First-principles data

Tutton salt Tl2Zn(SO4)2·6H2O, (010) surface plane, outermost layer O, subsurface H, from the bulk band edges; DFT-r2SCAN; CBM depth below vacuum 1.68 eV
orthorhombic Er-Cd compound ErCd3 (Cmcm), dilute Cu dopant; DFT-r2SCAN (remark: it replaces Cd); ΔH_soln (at solute saturation) 0.59 eV; volume change -9.3 Å³ per solute atom
monoclinic Sn3Se4 (tin selenide) (C2/m), (001) surface plane, outermost layer Se, subsurface Sn; r2SCAN+rVV10; WF 5.20 eV
SiGe, Mn migration by the interstitial mechanism, ordered zinc-blende, charge +1, unpaired electrons: 4; RPA+ on r2SCAN's orbitals (remark: r2SCAN's gap at that k-point is only 0.46 eV in one structure, and the RPA is unsure at small gaps); migration energy barrier for 3D percolation 0.53 eV
tetragonal K2NaN3H6 (P4_2/m), (112) surface plane, outermost layer 2 H (out of NH4), subsurface a half layer of K, NH2 (out of NH4) and N, from the bulk band edges; DFT-r2SCAN; valence band maximum below the vacuum level 3.76 eV
orthorhombic Ba5P4 (barium phosphide) (Cmce), neutral vacancy on the phosphorus sublattice (V_P), site 8f at 0 0.1 0.6, P-rich; r2SCAN+rVV10; formation energy before relaxation 2.63 eV; change in total magnetic moment 1 μ_B
beta-GeS2 (P21/c), P on S's site, site 4e at 0.07 0.17 0.6; r2SCAN+rVV10 with HSE06 band edges; (+/0) defect level above the top of the valence band 1.32 eV; donor ionization energy (+/0) 2.14 eV; acceptor ionization energy (0/-) 1.94 eV; (0/-) defect level below the bottom of the conduction band 1.53 eV
Zn2Si2AsP3 (C2), Ho on Zn's site, in the growth that favours it most; r2SCAN with HSE06 band edges; defect formation energy of the +1 charge state for E_F at the valence band edge 1.52 eV; defect formation energy of the 0 charge state for E_F at the valence band edge 3.27 eV; defect formation energy of the -1 charge state for E_F at the valence band edge 5.25 eV; defect formation energy of the -2 charge state for E_F at the valence band edge 7.82 eV
rhombohedral Cu4SnP10 (copper tin phosphide) (R3m), vacancy on the copper sublattice (V_Cu), site 9b at 0.16 0.84 0.21, in the growth that favours it most; r2SCAN with HSE06 band edges; defect formation energy of the 0 charge state for E_F at the valence band edge 1.40 eV; defect formation energy of the -1 charge state for E_F at the valence band edge 1.42 eV
trigonal Ge2As2Se5 (P-3m1); DFT-HSE06; theoretical band gap of the monolayer 0.80 eV
tetragonal HfTe (hafnium telluride) (P4/nmm), (001) surface plane, outermost layer Te, subsurface Hf; r2SCAN+rVV10; out-of-plane displacement of outer tellurium atoms (positive away from the slab centre) 0.07 Å
tetragonal Sc2Ba3O5S (P4/mmm), (113) surface plane, outermost layer a half layer of Sc2S, subsurface 2 O; DFT-r2SCAN; lowest empty surface level below the bottom of the conduction band 1.46 eV; scalar surface stress ½ Tr f (positive if tensile) -0.3 N/m
orthorhombic Sc-Pt-Ga compound ScPtGa (Pnma), (001) surface plane, outermost layer Sc, subsurface Pt; DFT-r2SCAN; γ_surf 1.69 J m-2
tetragonal Ta-Fe-Pt-Sn compound Ta2FePtSn2 (I-42d), boron on the tin site (B_Sn), in the growth that favours it most; r2SCAN with HSE06 band edges (remark: further charges may be stable); defect formation enthalpy with the Fermi energy at midgap 3.88 eV
orthorhombic BiMg2O6P (Pnma), lithium on the magnesium site (Li_Mg), site 4c at 0.41 0.25 0.8; r2SCAN with HSE06 band edges (remark: further charges may be stable); acceptor ionization energy (0/-) 1.35 eV; (0/-) defect level below the bottom of the conduction band 3.73 eV
Rh2O3(II), (001) surface plane, outermost layer a half layer of O, subsurface O and Rh; DFT-r2SCAN; γ_surf 1.90 J m-2
scheelite-type MoCaO4, interstitial hydrogen atom (H_i); DD-RSH-CAM; (+/0) defect level above the top of the valence band 4.50 eV; donor ionization energy (+/0) 2.32 eV; acceptor ionization energy (0/-) 6.42 eV; (0/-) defect level below the bottom of the conduction band 0.39 eV
monoclinic C16H12CoN2O6 (P2_1/c); r2SCAN+rVV10; monolayer thickness between outermost atomic centers 16.09 Å; interlayer spacing in the crystal 15.13 Å; shortest interlayer contact 2.47 Å
hexagonal Sr6GaN5 (strontium gallium nitride) (P6_3/mcm), (10-12) surface plane, outermost layer Sr, subsurface N, from the bulk band edges; DFT-HSE06; valence band maximum below the vacuum level 2.60 eV
MgO (Fm-3m), B on Mg's site next to Ti on Mg's site; DFT-r2SCAN (remark: B_Mg–Ti_Mg can rearrange into a lower defect); (3+/2+) defect level above the top of the valence band 2.56 eV; (2+/+) defect level above the top of the valence band 4.14 eV; (+/0) defect level above the top of the valence band 4.79 eV; acceptor ionization energy (0/-) 4.74 eV
CaMg3SiN4 (I41/a), Sm on Ca's site; r2SCAN with HSE06 band edges (remark: further charges may be stable); number of unpaired electrons outside 4f shells in charge state +1 0.00; number of unpaired electrons outside 4f shells in charge state 0 1
rhombohedral perovskite GaLaO3, magnesium on the gallium site (Mg_Ga), in the growth that favours it most; r2SCAN with HSE06 band edges; defect formation energy of the +1 charge state for E_F at the valence band edge 1.05 eV; defect formation energy of the 0 charge state for E_F at the valence band edge 1.45 eV; defect formation energy of the -1 charge state for E_F at the valence band edge 2.07 eV
rhombohedral Sc6WO12 (scandium tungsten oxide) (R-3), Sc_W + W_Sc antisite pair, charge: 0; DFT-r2SCAN; antisite pair formation energy (nearby sites) 1.70 eV
orthorhombic Sr-Zn-In compound Sr3Zn3In (Cmcm), (100) surface plane, outermost layer Sr3Zn3In, subsurface Sr3Zn3In; DFT-r2SCAN; WF 2.92 eV